First-principles data

crystal; symmetry; system; functional; remark; result
Ta2V3Rh; R-3m; -; DFT (PBEsol); -; "density of states within about 0.2 eV of the Fermi level 1.064 states/eV per atom; shear modulus (Hill average) 88.28 GPa; Young's modulus (Hill average) 235.2 GPa; elastic constant C11 340.6 GPa; elastic constant C12 170.4 GPa; elastic constant C13 172.4 GPa"
cubic AuNi3Se; No. 221; -; SOGGA; -; "density of states within about 0.2 eV of the Fermi level 0.564 states/eV per atom; elastic constant C11 327.6 GPa; elastic constant C12 37.99 GPa; elastic constant C44 -13.11 GPa"
LaY2Ni4Zn2; C2/m; -; MS1; -; density of states within about 0.2 eV of the Fermi level 0.661 states/eV per atom
A15 AuNb3; -; biaxial ε∥ = -2.4%, (001) plane; DFT (PBEsol); -; "density of states within about 0.2 eV of the Fermi level 1.374 states/eV per atom; energy relative to the unstrained cell 27.11 meV/atom; mean in-plane stress, positive in tension -11.01 GPa"
Sn2Pb3Si3; Amm2; -1.5% biaxial strain in the (001) plane; DFT (PBEsol); doubtful: the k-mesh, or the interpolation on it, may be too coarse; density of states within about 0.2 eV of the Fermi level 0.152 states/eV per atom
YFe2Ge2; I4/mmm; +1.5% biaxial strain in the (001) plane; r2SCAN meta-GGA; doubtful: it relaxed to a cell whose proportions differ from the given one's by over 8%; "density of states within about 0.2 eV of the Fermi level 0.382 states/eV per atom; spin polarisation near the Fermi level -24.17 %; largest spin moment on one atom 2.752 μB; energy relative to the unstrained cell 4.664 meV/atom; mean in-plane stress, positive in tension 2.999 GPa"
trigonal PdPt2Se6; No. 162; [11-20], [1-100] shear strain component = +1.5%; rVV10; -; "density of states within about 0.2 eV of the Fermi level 0.284 states/eV per atom; energy relative to the unstrained cell 0.715 meV/atom; shear stress 0.707 GPa"
tetragonal In2GaPBi2; No. 119; [001], [110] shear strain component = +3.6%; PBEsol+D3(BJ); -; density of states within about 0.2 eV of the Fermi level 0.095 states/eV per atom